DFT results

With LDA, we obtain for a (0001)-oriented Pt3Zn2 surface (space group R-3m) (10.6 Å film) a work function Φ of 5.45 eV. Calculations on a (001)-oriented cobalt diselenide surface (space group Fd-3m) (4.8 Å film) with PBEsol+DMFT yield a calculated energy band gap of 0.00 eV. Experiment gives bulk CoSe2 (pyrite, Pa-3) a band gap of 0 eV (a metal, no gap).